First-principles data

At the r2SCAN meta-GGA level, a neutral Cu vacancy (next to 9 Al and 3 Mo) in WMoCu2Al8 in P312 (36-atom cell, from the pure elements) shows a formation energy of 1.2 eV.
At the PET-MAD-S 1.6 (machine-learned potential) level, neutral Cu on the Pd site (5-fold site) in La-Pd-Cu-Al compound La₂Pd₃CuAl₄ in P4̄m2 (30-atom host supercell, chemical potentials taken from the elemental phases) shows a formation energy of 1.2 eV.
According to r²SCAN+SOC, a neutral missing Si atom (next to 3 Zn) in lanthanum copper zinc silicide La₂CuZnSi₂ in P6̄m2 (24-atom host supercell, chemical potentials taken from the elemental phases) has a formation energy of 2.5 eV.
According to HSE06 hybrid DFT, neutral Sc on the Bi site in Sc-Ga-Bi compound Sc₁₀Ga₃Bi₃ in P6̄2m (32-atom host supercell, chemical potentials taken from the elemental phases) (remark: doubtful: it includes the strain energy of another functional's geometry) has a formation energy of 3.3 eV.
At the SG4 level, a neutral missing Nb atom in Nb-W compound NbW₇ in R3̄m (32-atom host supercell, Nb-rich regime) (remark: doubtful: it includes the strain energy of another functional's geometry) shows a formation energy of 4.4 eV.
According to BEEF-vdW, neutral Nb on the Pd site in Ta-Nb-Pd compound TaNb₆Pd in I4/mmm (32-atom host supercell, chemical potentials taken from the elemental phases) (remark: doubtful: it includes the strain energy of another functional's geometry) has a formation energy of 0.1 eV.
At the PET-OMat-S (machine-learned potential) level, neutral Se on the Sn site in a sheet of zirconium tin selenide ZrSn₂Se₆ (36-atom host supercell, chemical potentials taken from the elemental phases) shows a formation energy of 1.5 eV.
According to AM05, neutral As on the Ti site (5-fold site) in scandium titanium arsenide ScTi₃As₂ in I4mm (30-atom host supercell, chemical potentials taken from the elemental phases) (remark: doubtful: it includes the strain energy of another functional's geometry) has a formation energy of 2.4 eV.
At the HSE06 hybrid DFT level, neutral Fr on the Rb site in francium rubidium bromide FrRb₂Br₃ in P3̄m1 (24-atom host supercell, chemical potentials taken from the elemental phases) (remark: doubtful: it includes the strain energy of another functional's geometry) shows a formation energy of 0.2 eV.
At the r²SCAN+D3(BJ)-ATM level, a neutral missing Ge atom in Ti₄Si₃Ge in P2/m (32-atom host supercell, chemical potentials taken from the elemental phases) shows a formation energy of 2.1 eV.
According to vdW-DF2, neutral Pd on the La site (15-fold site) in La-Pd compound La₃Pd in Cmcm (24-atom host supercell, Pd-rich regime) (remark: doubtful: it includes the strain energy of another functional's geometry) has a formation energy of -0.8 eV.
At the HSE06 hybrid DFT level, a neutral missing Ca atom (next to 2 Ba, 4 Ca and 6 Sr) in Ba-Sr-Ca compound Ba₂Sr₃Ca₄ in C2/m (36-atom host supercell, chemical potentials taken from the elemental phases) (remark: doubtful: it includes the strain energy of another functional's geometry) shows a formation energy of 0.9 eV.